Calculations on the reaction Ti(N(CH3)2)3(Cp)* → Ti(CH3NCH2)(N(CH3)2)2(Cp)* + H* on N/Ti-terminated TiN(100) with harmonic transition-state theory on rev-vdW-DF2 (remark: this method missed its lab check on barriers; the barrier may be too low, as DFT didn't follow the whole path) yield a log10 of the rate constant of the forward reaction in s⁻¹ at 200 °C of 4.8, a log10 of the rate constant of the forward reaction in s⁻¹ at 300 °C of 6.1, a log10 of the rate constant of the forward reaction in s⁻¹ at 400 °C of 7.0, a 300 °C reverse rate constant per site at unit coverages, log10(k/s⁻¹) of 3.0 and a log10 of the fraction of gas-phase collisions with the surface that lead to reaction at 300 °C of -7.5.
With ωB97X-D3(BJ), we obtain for gaseous Mo(OOH)Br3 a μ of 2.85 D.
Calculations on the etch step (*Ge)2(*GeBr)GeBr + HCl(g) → (*Ge)2GeBrCl + *GeHBr (HCl breaking the Ge-Ge dimer bond) on bromine-passivated Ge(100)-2×1 surface with one bromine atom on each dimer atom (cell area 1.28 nm²) with transition-state theory on r²SCAN+rVV10 (remark: this method missed its lab check on barriers) yield a decadic logarithm of the barrier-crossing frequency per vacant site in s⁻¹ from the gas at 1 Torr and 25 °C of -25.2, a decadic logarithm of the barrier-crossing frequency per vacant site in s⁻¹ from the gas at 1 Torr and 250 °C of -13.1, a decadic logarithm of the barrier-crossing frequency per vacant site in s⁻¹ from the gas at 1 Torr and 600 °C of -6.5, a base-10 logarithm of the first-order rate constant in s⁻¹ for reaction of the adsorbed reactant at 25 °C of -19.2 and a base-10 logarithm of the first-order rate constant in s⁻¹ for reaction of the adsorbed reactant at 250 °C of -6.1.
Calculations on an In atom (bonded to 5 O at 2.09 to 2.33 Å; 3.8 Å from the defect's centre; 4.1 Å into the amorphous InGaZn4O7 from the interface) at a Zn vacancy with added H (charge +2; spin moment 1 μB; 2.5 Å into the amorphous InGaZn4O7 from the interface) in a stack of a-HfO2/a-InGaZn4O7 stack with HSE06 (remark: one small model of the interface; includes a wider rearrangement of the stack; atoms move off their sites; the passivant doesn't stay bonded at the defect) yield an IAO atomic charge of indium in the electronic ground state of 1.11 e.
With a collision-limit estimate on CCSD(T)//PBE0-D3(BJ), we obtain for the gas-phase reaction W(CO)5(NCMe) → W(CO)4(NCMe) + CO (NCMe: acetonitrile) (remark: not checked against measurements) a log10 of the upper limit to the high-pressure-limit rate constant (s⁻¹) at 200 °C of -0.2, a log10 of the upper limit to the high-pressure-limit rate constant (s⁻¹) at 300 °C of 3.1 and a log10 of the upper limit to the high-pressure-limit rate constant (s⁻¹) at 400 °C of 5.4.
Calculations on Fe on Ga's site next to interstitial N in wurtzite GaN (space group P63mc) (charge -1, spin 3/2, about Cs symmetry, nucleus: N with 1 N at 1.39 Å, 2 Ga at 1.86 to 2.03 Å and 1 Fe at 1.91 Å, part of the defect, 1.91 Å from the atom with the most spin, mean of 2 alike) with r²SCAN on HSE06 geometries (remark: in a test radical the isotropic part was over 25% off the all-electron value) yield an isotropic hyperfine parameter A_iso of ¹⁴N of 0.68 MHz and a dipolar hyperfine coupling T of ¹⁴N (A∥ = A_iso + 2T) of -2.05 MHz.
Calculations on the band of the rock of CH3 bonded to Si (mixed with the antisymmetric Si-C stretch of CH3 bonded to Si; the 3rd highest in wavenumber of 3 such; one mode per cell) at the reacting site after the step N-H* + SiMe3Cl → N-SiMe2Cl* + CH4 on β-Si3N4(0001) with 6.0 NH2/nm² and 6.0 NH/nm² (1.5 nm² surface cell) with HSE06-D3(BJ) (remark: such values missed their lab check in r2SCAN+rVV10; the product may have lower forms) yield a band position (harmonic approximation) of 702 cm-1.
Calculations on an H atom (neighbours In at 1.77 Å (which has 4 O); nearest O at 2.40 and 2.43 Å; H at 2.25 Å) at an O vacancy holding two H (charge 0; as two H on metals; the missing O was bonded to 1 In, 1 Ga and 1 Zn; nearest metals Ga at 1.7 Å, Zn at 2.1 Å, In at 2.3 Å, Ga at 3.3 Å and Ga at 3.7 Å) in amorphous In-Ga-Zn oxide (In:Ga:Zn = 1:4:1) with HSE06 on r²SCAN geometries (remark: such values missed their lab check, which had only other elements; a learned potential made the glass) yield a quadrupolar coupling C_Q(²H) of 0.053 MHz and a ηQ of 0.20.